Calculated properties

## Zr8Mo15O60(SO4) [Cm]
rev-vdW-DF2 results
theoretical band-gap energy: 3.0 eV

## Lu12MnTa3O28 [C2]
hybrid DFT (HSE06) results
theoretical band-gap energy: 0.8 eV

## Os2Ge3 [P-4c2]
hybrid DFT (HSE06) results
theoretical band-gap energy: 1.4 eV

## Tl2Cu2ZrTe4 [C2/m]
hybrid DFT (HSE06) results
theoretical band-gap energy: 0.2 eV

## ordered InAs0.75P0.25 [P-43m]
hybrid DFT (HSE06) results
theoretical band-gap energy: 0.7 eV

## Zn7Au(O2)8 [P-1]
hybrid DFT (HSE06) results
theoretical band-gap energy: 2.2 eV

## CuGeAsTe [R3m]
HSE06+D3 results
theoretical band-gap energy: 0.0 eV

## AlTaO4 [C2/m]
G0W0 with spin-orbit coupling results
theoretical band-gap energy: 6.8 eV

## Mg4Mo2O9 [P-3c1]
DFT (r2SCAN) results
theoretical band-gap energy: 0.5 eV

## CaBiO3 [P2_1/c]
hybrid DFT (HSE06) results
theoretical band-gap energy: 1.6 eV

## Ca8Y7Bi8InSe32 [C2/m]
HSEsol results
theoretical band-gap energy: 1.6 eV

## KNa3Al4S6 [C2/m]
evGW0 results
theoretical band-gap energy: 4.0 eV